DFT (r2SCAN) gives an O atom (bonded to 2 In and 1 Ga; 2.89 Å from the defect) at interstitial H (charge +1; as a hydroxyl; nearest metals Zn at 2.4 Å, Zn at 2.5 Å, In at 2.8 Å, Ga at 3.0 Å and In at 3.1 Å) in amorphous 2:1:2 indium-gallium-zinc oxide (remark: not checked against measurements; a learned potential made the glass; without the cell's charged background, about 0.2 eV higher per unit of positive charge; with the core hole its sign may differ) an O 1s BE shift (initial state only) vs. mean O BE of the defect-free film of 0.10 eV and an O 1s binding energy shift in the initial-state approximation, relative to the same atom without the defect of 0.27 eV. HSE06 on r2SCAN geometries gives an O atom (bonded to 3 Ga; 2.90 Å from the defect) at an O vacancy holding one H (charge -1; as H on metal; the missing O was bonded to 3 Ga; nearest metals Ga at 1.3 Å, Ga at 1.6 Å, Ga at 2.6 Å, Ga at 3.5 Å and Ga at 3.5 Å) in amorphous form of Ga2O3 (remark: such values missed their lab check; a learned potential made the glass; metals trap two of the electrons, and in HSE06 such forms are almost never as stable as charge +1) a ¹⁷O C_Q of 5.37 MHz. HSE06 on r2SCAN geometries predicts that an O atom (bonded to 4 In; 2.96 Å from the defect) at an O vacancy (charge 0; the missing O was bonded to 3 In and 1 Zn; nearest metals In at 1.7 Å, In at 1.9 Å, Zn at 2.2 Å, In at 2.7 Å and In at 3.5 Å) in amorphous In-Ga-Zn oxide (In:Ga:Zn = 5:1:3) (remark: such values missed their lab check; a learned potential made the glass) has a ¹⁷O C_Q of 2.73 MHz. transition-state theory on r2SCAN+rVV10 gives the reaction MoOCl4 → MoOCl3* + Cl* at a full inhibitor layer of aniline (bound by aniline → C6H6N* + ½ H2; 2.6 per nm²) on clean molybdenum (110) surface (1.54 nm² periodic slab, gas held at 10 Pa) (remark: not checked against measurements; each molecule is taken to wait as the bound ion; from a constrained structure, not a true saddle; the adsorbed precursor is ionized, so this holds only at about one per cell; the inhibitors move aside, over an unknown barrier; the product can fall back, so it assumes a further step that takes 1 s; the top may be a constrained point on the way into the layer; with estimated vibrations) a log10 of the net turnover frequency in s⁻¹ at 250 °C, neglecting competing reactions of -8.4, a log10 of the net turnover frequency in s⁻¹ at 400 °C, neglecting competing reactions of -6.8 and a log10 of the net turnover frequency in s⁻¹ at 550 °C, neglecting competing reactions of -5.7. HSE06+rVV10 on r2SCAN+rVV10 geometries predicts that one Ir atom on free-standing monolayer 1H-WSe2 with a vacancy of one W and all its six Se neighbours (remark: the same calculation in r2SCAN+rVV10 missed its lab check; the empty opening is metastable) has an E_bind at the most favourable binding site, free-atom reference, positive when bound of 8.07 eV and an energy at the most stable site relative to an adatom on the pristine sheet of -5.57 eV. harmonic transition-state theory on RPBE//rev-vdW-DF2 predicts that the surface reaction SiF3CH3* → SiF2CH3* + F* on the Ni-terminated δ-Ni2Si(100) surface (axes b < a < c) (remark: the saddle is mainly another motion than the bond's breaking; the reactant is unbound in this method, so this means little) has a decadic logarithm of the forward rate coefficient in s⁻¹ at 200 °C of -0.9, a decadic logarithm of the forward rate coefficient in s⁻¹ at 300 °C of 1.4 and a decadic logarithm of the forward rate coefficient in s⁻¹ at 400 °C of 3.0. rev-vdW-DF2 predicts that the reaction CF3* → CF2* + F* on W(110) (remark: further bonds break past the saddle) has a length of the breaking F-C bond in the transition state of 1.59 Å, a rigid-slab imaginary frequency at the first-order saddle point, given as a positive number of 27 cm-1, a net Bader charge of the adsorbate at the transition state of -0.70 e and a ZPVE correction to the forward barrier height of -0.01 eV. LAK on r2SCAN geometries gives an In atom (neighbours O at 2.09, 2.14 and 2.17 Å; H at 2.25 Å; nearest metal Zn at 2.79 Å; 1.63 Å from the defect) with the most spin in its sphere at an O vacancy holding one H (charge 0; as H on metal; the missing O was bonded to 1 In and 3 Zn; nearest metals In at 1.6 Å, Zn at 2.2 Å, Zn at 2.3 Å, Zn at 3.0 Å and In at 3.2 Å) in amorphous form of InGaZnO4 (remark: not checked against measurements; a learned potential made the glass; it may ionize in a larger cell; the isotropic part lacks core polarization; this form is never the stable one in HSE06) an a_iso(¹¹⁵In) of 4251 MHz, a ¹¹⁵In hyperfine coupling tensor principal component (smallest in magnitude) of 4173 MHz, a principal hyperfine parameter A_ii of ¹¹⁵In (second largest in magnitude) of 4178 MHz and a principal ¹¹⁵In hyperfine coupling constant of greatest magnitude of 4401 MHz.